Simulation summary

HfGeO4 in Cmmm, +2% biaxial strain in the (001) plane by DFT-LDA -> hole effective mass mh* harmonically averaged over directions 1.726 m_e, strain energy 10.51 meV per atom, half-trace of the in-plane stress tensor (compression negative) 8.001 GPa
Hg2Mg2SeSTe2 in #25 by PW91 -> hole effective mass mh* harmonically averaged over directions 0.177 m_e
Cs6OCl4 in #167, +2% uniaxial strain along [0001], other dimensions held by DFT-LDA -> hole effective mass mh* harmonically averaged over directions 5.091 m_e
wurtzite AlN in P63mc, +3% uniaxial strain along [11-20] by r²SCAN -> hole effective mass mh* harmonically averaged over directions 0.675 m_e, strain energy 9.554 meV per atom, uniaxial stress (tension positive) 9.771 GPa
HfSi5N8 in #6 by GFN1-xTB (tight binding) -> hole effective mass mh* harmonically averaged over directions 2.447 m_e, polycrystalline shear modulus in the Voigt-Reuss-Hill approximation 54.56 GPa, Young's modulus E in the Hill approximation 147.3 GPa, ν_VRH 0.349, longitudinal wave speed cL in a polycrystal 7.449 km/s
La2GaAlO6 in #123 by GGA-PBE (remark: doubtful) -> hole effective mass mh* harmonically averaged over directions 1.030 m_e
LiBiTeO6 in Imma, +1% biaxial strain in the (001) plane by GGA-PBEsol (remark: doubtful: the gap is so narrow that the bands may be inverted) -> hole effective mass mh* harmonically averaged over directions 2.469 m_e
Ga4TeSe2S, sheet by r²SCAN -> hole effective mass mh* harmonically averaged over directions 0.232 m_e
TiSO5 in Pnma, +1.5% shear strain between [100] and [001] by r²SCAN+D3(BJ) (remark: doubtful) -> hole effective mass mh* harmonically averaged over directions 1.618 m_e
In2Ga3AlP6 in #8, +1.6% biaxial strain in the (100) plane by GGA-PBEsol -> hole effective mass mh* harmonically averaged over directions 0.244 m_e, strain energy 5.255 meV per atom, half-trace of the in-plane stress tensor (compression negative) 2.442 GPa
Zn2Sc3AlO8 in #166 by GGA-PBEsol -> hole effective mass mh* harmonically averaged over directions 0.932 m_e
ScCu2InO4 in #12, +1% uniaxial strain along [001] by GGA-PBEsol (remark: doubtful) -> hole effective mass mh* harmonically averaged over directions 3.828 m_e
Bi5SbTe9, sheet, +1% biaxial strain in its plane by PBEsol+D3(BJ) -> hole effective mass mh* harmonically averaged over directions 1.394 m_e
h-BN by r²SCAN+rVV10 (remark: doubtful) -> hole effective mass mh* harmonically averaged over directions 1.006 m_e
TiSnPt2S8 in #12, +2.4% biaxial strain in the (001) plane by GGA-PBE -> hole effective mass mh* harmonically averaged over directions 0.771 m_e, strain energy 6.610 meV per atom, half-trace of the in-plane stress tensor (compression negative) 2.075 GPa
WMoSe4, sheet, +2.25% uniaxial strain along a shortest lattice vector, other dimensions held by GLLB-SC -> hole effective mass mh* harmonically averaged over directions 0.499 m_e
BaPbZr2O6 in #8 by r²SCAN (remark: doubtful) -> hole effective mass mh* harmonically averaged over directions 1.587 m_e
ferroselite (FeSe2) by AM05 (remark: doubtful) -> hole effective mass mh* harmonically averaged over directions 0.648 m_e
alpha-GeSe in Pnma, -4.5% uniaxial strain along [001], other dimensions held by rev-vdW-DF2 (remark: doubtful: the gap is so narrow that the bands may be inverted) -> hole effective mass mh* harmonically averaged over directions 0.237 m_e
Ga8Te3Se3S2 in #6 by PBE+D3(BJ) -> hole effective mass mh* harmonically averaged over directions 0.211 m_e
LuYSc2O6 in #155 by r²SCAN -> hole effective mass mh* harmonically averaged over directions 0.788 m_e
TiSi2C3 in #36 by GLLB-SC (remark: doubtful) -> hole effective mass mh* harmonically averaged over directions 3.135 m_e
Li2BiSbO6 in R3, +0.8% biaxial strain in the (0001) plane by DFT-LDA (remark: doubtful) -> hole effective mass mh* harmonically averaged over directions 3.171 m_e
YLuO3 in #164, on the lattice of LaLuO3 by GGA-PBEsol -> hole effective mass mh* harmonically averaged over directions 0.934 m_e